HSE06 on r²SCAN geometries predicts that an O atom (bonded to 1 In, 1 Ga and 1 Zn; 3.60 Å from the defect) at interstitial H (charge -1; as a hydroxyl; nearest metals Zn at 2.6 Å, In at 2.8 Å, In at 2.8 Å, Zn at 2.9 Å and Zn at 3.1 Å) in low-density a-InGaZnO4 (ρ = 4.75 g/cm³) (remark: such values missed their lab check; a learned potential made the glass; it may ionize in a larger cell; metals trap two of the electrons, and in HSE06 such forms are almost never as stable as charge +1; the sign means little, as η is near 1) has a ¹⁷O quadrupolar coupling constant C_Q of -4.95 MHz.
r2SCAN predicts that an O atom (bonded to 3 In and 1 Zn; 3.40 Å from the defect) at an O vacancy holding one H (charge -1; as H on metal; the missing O was bonded to 2 In and 1 Ga; nearest metals In at 1.7 Å, In at 1.8 Å, In at 2.1 Å, In at 3.0 Å and In at 3.6 Å) in amorphous In-Ga-Zn-O (In:Ga:Zn = 4:1:1) (remark: such values missed their lab check; a learned potential made the glass; it may ionize in a larger cell; metals trap two of the electrons, and in HSE06 such forms are almost never as stable as charge +1) has a ¹⁷O quadrupolar coupling constant C_Q of 1.16 MHz and an electric field gradient asymmetry parameter of 0.48.
r2SCAN gives an O atom (bonded to 2 In and 1 Ga; 3.08 Å from the defect) at interstitial H (charge -1; as a hydroxyl; nearest metals Ga at 2.5 Å, Ga at 2.6 Å, In at 2.8 Å, Ga at 3.1 Å and Ga at 3.1 Å) in amorphous In-Ga-Zn oxide (In:Ga:Zn = 2:1:1) (remark: such values missed their lab check; a learned potential made the glass; it may ionize in a larger cell; metals trap two of the electrons, and in HSE06 such forms are almost never as stable as charge +1; includes a lasting rearrangement of the glass) a ¹⁷O quadrupolar coupling constant C_Q of 4.14 MHz and an electric field gradient asymmetry parameter of 0.75.
r2SCAN predicts that an O atom (bonded to 2 In and 2 Zn at 1.99 to 2.19 Å) in amorphous InZnO_x (In/Zn = 1/3) (defect-free quenched configuration #4) (remark: such values missed their lab check; a learned potential made the glass) has a ¹⁷O quadrupolar coupling constant C_Q of 1.55 MHz and an electric field gradient asymmetry parameter of 0.80.
LAK on r²SCAN geometries predicts that an O atom (bonded to 1 Ga and 3 Zn; to 1 Ga and 2 Zn without the defect; 3.53 Å from the defect) at interstitial H (charge +1; as a hydroxyl; nearest metals Zn at 2.2 Å, Zn at 2.4 Å, Ga at 2.4 Å, Zn at 2.5 Å and Zn at 2.5 Å) in amorphous In-Ga-Zn-O (In:Ga:Zn = 1:3:2) (remark: such values missed their lab check; a learned potential made the glass) has a ¹⁷O quadrupolar coupling constant C_Q of 2.81 MHz.
LAK on r²SCAN geometries gives an O atom (bonded to 1 In and 2 Zn at 1.87 to 2.11 Å) in amorphous In-Ga-Zn-O (In:Ga:Zn = 1:3:6) (defect-free quenched configuration #2) (remark: such values missed their lab check; a learned potential made the glass) a ¹⁷O quadrupolar coupling constant C_Q of 3.67 MHz.
r2SCAN gives an O atom (bonded to 4 In; 3.67 Å from the defect) at interstitial H (charge -1; as a hydroxyl; nearest metals In at 2.5 Å, In at 2.6 Å, In at 2.6 Å, In at 2.7 Å and In at 3.0 Å) in amorphous InZnO_x (In/Zn = 5/1) (remark: such values missed their lab check; a learned potential made the glass; it may ionize in a larger cell; metals trap two of the electrons, and in HSE06 such forms are almost never as stable as charge +1; includes a lasting rearrangement of the glass) a ¹⁷O quadrupolar coupling constant C_Q of -2.12 MHz and an electric field gradient asymmetry parameter of 0.48.
HSE06 on r²SCAN geometries predicts that an O atom (bonded to 3 In and 1 Ga; 3.15 Å from the defect) at interstitial H (charge +1; as a hydroxyl; nearest metals Ga at 2.4 Å, In at 2.4 Å, Ga at 2.6 Å, Ga at 2.6 Å and In at 2.8 Å) in amorphous InGaO_x (In/Ga = 2/1) (remark: such values missed their lab check; a learned potential made the glass; includes a lasting rearrangement of the glass) has a ¹⁷O quadrupolar coupling constant C_Q of -3.46 MHz.